First-principles data

Crystal; Case; Theory; Remark; Kinetic isotope effect on the reverse rate constant, kH/kD, at 125 °C; Kinetic isotope effect on the reverse rate constant, kH/kD, at 400 °C
Si dangling bond backed by two O and one Si near the SiO₂/Si(111) interface; 1.4 Å into the amorphous SiO2 from interface 1, total charge 0, reaction: Si-H + HF → Si-F + H2; r2SCAN + harmonic transition-state theory; "one path at one site in one model; the products have a lower arrangement; only H's modes are counted; no tunnelling; not checked against measurements"; 1.8; 1.8